Q: What does WC give for monoclinic HgZn3Te2S2 in Cm, #8?
A: The mixing energy relative to HgZn3S4 and HgZn3Te4 in the Cm structure is 70.32 meV per atom.